First-principles data

We ran LC-ωPBE-D3(BJ)/SMD//B3LYP-D4 on the Ti-N bond-breaking reaction in wet etching of an oxidized titanium nitride surface (modeled as the cluster TiF₃-NHTi(OH)₃) by aqueous H₃PO₄ (extra explicit waters: 3, etchant: 1 M, path: new group binds to the metal first) (remark: this method missed its lab check; rough, as its top isn't a saddle; the metal has fewer neighbors than in many solids, so may react far more easily than its film; the metal may hold too few waters; ωB97M-V's barriers on metals are below measured ones; forms with a further bridge, which can be much lower, were left out) and found that its Gibbs energy barrier at 25 °C (largest rise from the reactants or any minimum reached first) is 45.3 kJ/mol and its log10 of the Eyring rate per bond in s⁻¹ (25 °C, 1 mol/L of etchant) is 4.8.

When the cleavage of the Hf-O bond in HfF₃-OSi(OH)₃ (a model cluster for Hf silicate) by aqueous HF (extra explicit waters: 3, etchant: 1 M, path: new group binds to the metal first) is calculated with r2SCAN-D4/SMD//B3LYP-D4 (remark: this method missed its lab check; the metal has fewer neighbors than in many solids, so may react far more easily than its film; the metal may hold too few waters; ωB97M-V's barriers on metals are below measured ones; forms with a further bridge, which can be much lower, were left out), the Gibbs energy barrier at 25 °C (largest rise from the reactants or any minimum reached first) is 35.8 kJ/mol and the log10 of the Eyring rate per bond in s⁻¹ (25 °C, 1 mol/L of etchant) is 6.5.

We ran ωB97M-V/C-PCM//B3LYP-D4 on the aqueous cleavage of the Ge-Ge bond of Ge(OGeH3)(GeH3)2-GeH3 (a cluster model of germanium under its native oxide) by water (model with 3 extra explicit waters, reacting associatively in pure water) (remark: this method missed its lab check; ωB97M-V's barriers for Ge and SiGe are far above those from measured etch rates) and found that its Gibbs energy barrier at 25 °C (largest rise from the reactants or any minimum reached first) is 152.8 kJ/mol and its log10 of the Eyring rate per bond in s⁻¹ (25 °C, in pure water) is -14.0.

We ran ωB97M-V/C-PCM//B3LYP-D4 on the oxidation of the Ga–As bond in the GaAs cluster model Ga(OH)₂(H₂O)-AsH₂ by Br₂ in aqueous solution (3 additional explicit water molecules, 1 M etchant, stepwise oxidation) (remark: this method missed its lab check; rough, as its top isn't a saddle; the metal has fewer neighbors than in many solids, so may react far more easily than its film; the metal may hold too few waters; ωB97M-V's barriers on metals are below measured ones) and found that its Gibbs energy barrier at 25 °C (largest rise from the reactants or any minimum reached first) is 10.6 kJ/mol and its log10 of the Eyring rate per bond in s⁻¹ (25 °C, 1 mol/L of etchant) is 10.9.